DFT results

monoclinic Pb2Sn2S2TeSe in Pm, (1,1) superlattice; mBJ (remark: doubtful); electron effective mass 0.23 electron masses
orthorhombic NiGe in Pnma; PBEsol; calculated band gap 0.00 eV
AgTaO3 in Pm-3m; PBEsol; formation energy -2.02 eV per atom
trigonal CeCuZnP2 in P3m1; PBE; formation energy -0.75 eV per atom
trigonal TaNbCN in P3m1, (4,4) superlattice; PBE; volume 11.1 Å³ per atom
CdSiSeTe2, sheet; rev-vdW-DF2 (remark: doubtful); density of states within about 0.2 eV of the Fermi level 0.375 states/eV per atom
GeSb2S4, atomically thin sheet; PET-MAD-S 1.6 (machine-learned potential) (remark: doubtful: it includes the strain energy of another functional's geometry); formation energy -0.19 eV per atom
cubic perovskite barium germanate in Pm-3m; PBEsol; formation energy -2.22 eV per atom
AgGaO2 in P3m1; MACE-MPA-0 (machine-learned potential); formation energy -1.08 eV per atom
NbS2 (niobium disulfide), atomically thin sheet; LDA; density of states within about 0.2 eV of the Fermi level 0.602 states/eV per atom
Bi2Te3 (bismuth telluride), atomically thin sheet; PBE+D3(BJ); calculated band gap 1.05 eV
orthorhombic HfCoNi in Imma, (1,1) superlattice; PBE; formation energy -0.40 eV per atom
Ga4PAsBiSb in Cm, 2 + 2 superlattice; PBEsol; formation energy -0.12 eV per atom
orthorhombic BaPbAsI in Pmm2; PW91 (remark: doubtful: it includes the strain energy of another functional's geometry); formation energy -0.75 eV per atom
MoSe2 (molybdenum diselenide), atomically thin sheet; LDA; formation energy -0.69 eV per atom
orthorhombic CoPt2Ni in Pmmm; PET-OMat-S (machine-learned potential); formation energy -0.10 eV per atom
trigonal Y2Au2SnGe in P3m1, (2,2) superlattice; PET-OMat-S (machine-learned potential); formation energy -0.83 eV per atom
orthorhombic CsSnClIBr in Pmmm, (2,2) superlattice; AM05; electron effective mass 0.96 electron masses
orthorhombic TiRuPtCu in Pmmm; SevenNet-l3i5 (machine-learned potential) (remark: doubtful: it relaxed to a cell whose proportions differ from the given one's by over 8%); elastic Debye temperature 303.2 K
monoclinic HfSTe in C2/m; r2SCAN+rVV10 (remark: doubtful: it includes the strain energy of another functional's geometry); formation energy -1.40 eV per atom
InGaSeTe, atomically thin sheet, bilayer, 0° twist, Te atop In; optB88-vdW; calculated band gap 0.93 eV
tetragonal SiC3 in P-4m2; PBEsol+D3; calculated band gap 1.12 eV
trigonal CdMgZn2Se4 in P3m1; PBEsol; formation energy -0.75 eV per atom
Ce2TeI2, atomically thin sheet; PBE+D3(BJ); lattice constant a 4.351 Å; mean distance to the nearest neighbour 3.148 Å; height between the outermost atoms 7.670 Å